Simulation summary

Task: estimate the RPBE result for Cl₄Cs₆O [No. 167] (under uniaxial strain of -1.6% in the [112̄0] direction).
Answer: calculated energy band gap 2.57 eV

Task: estimate the PBE result for Al₃RuW [No. 107].
Answer: a-axis length 3.123 Å, lattice constant c 14.94 Å, ρ_calc 8.339 g/cc and mean distance to the closest neighbouring atom 2.618 Å

Q: What does PBEsol give for Ge3Si3N8 [C2]?
A: The calculated energy band gap is 2.83 eV.

Q: What does AM05 give for HfO₄Sn [No. 65] (remark: doubtful: it includes the strain energy of another functional's geometry)?
A: The energy relative to the P4̄m2 phase is -75.14 meV per atom.

Task: estimate the r2SCAN+D3(BJ) result for ordered ZnS₀.₈Se₀.₂ [No. 119] (remark: doubtful: it includes the strain energy of another functional's geometry).
Answer: E_form -0.97 eV per atom

Task: estimate the PBEsol result for HfO₆Sr₂Ti [No. 25] ((100) plane strained biaxially by +1.5%).
Answer: strain energy 4.980 meV per atom and half-trace of the in-plane stress tensor (compression negative) 4.149 GPa

Task: estimate the PET-OMat-S (machine-learned potential) result for CdHgS₄Sn [No. 82] (remark: without LO-TO splitting).
Answer: highest optical phonon frequency at Γ 325 1/cm

Task: estimate the r2SCAN result for ordered In₀.₅Ga₀.₅P [No. 31] ((001) plane strained biaxially by -2.25%).
Answer: wavenumber of the lowest-lying optical phonon at the Brillouin zone centre (negative if imaginary) 61.99 1/cm, direction-averaged optical dielectric constant 9.511 and static refractive index n(0) averaged over directions 3.084

Q: What does TPSS give for Mg4SeTe3 [P-4m2] (+1.5% biaxial strain in the (100) plane, other dimensions held)?
A: The strain energy is 3.647 meV per atom and the half-trace of the in-plane stress tensor (compression negative) is 1.188 GPa.

Task: estimate the LDA result for Cd6S3SeTe2 [P3m1] (+1% biaxial strain in the (11-20) plane).
Answer: (112̄0) out-of-plane strain -1.093 %

Q: What does PBEsol give for ordered In₀.₅Ga₀.₅N [No. 156]?
A: The C33 is 309.2 GPa, the C44 is 60.14 GPa, the Poisson's ratio νH in the Hill approximation is 0.299, the hardness (Vickers, empirical estimate) is 10.80 GPa, the polycrystalline P-wave velocity is 6.151 km/s and the transverse sound velocity vt of the polycrystalline aggregate is 3.295 km/s.

Q: What does MEAM (force field) give for Co₃Cu₄ [No. 166] ((0001) plane strained biaxially by +2%)?
A: The strain energy is 7.747 meV per atom and the half-trace of the in-plane stress tensor (compression negative) is 5.094 GPa.

Q: What does PBE give for CdLi₂O₄Si [No. 20] (+1.5% strain along the [001] axis, no transverse cell relaxation)?
A: The strain energy is 0.794 meV per atom and the longitudinal stress in uniaxial tension (+) or compression (−) is 1.752 GPa.

Q: What does LDA give for Ge [No. 166]?
A: The calculated energy band gap is 0.00 eV.

Task: estimate the PBE result for As₃B₅N₂ [No. 44] (at 16 GPa).
Answer: maximum first-shell B–neighbour separation r_max 1.714 Å and relative volume change -7.395 %

Task: estimate the SevenNet-0 (machine-learned potential) result for NbO₄Zr [No. 115] ((001) plane strained biaxially by -2.4%).
Answer: strain energy 16.57 meV per atom and half-trace of the in-plane stress tensor (compression negative) -9.861 GPa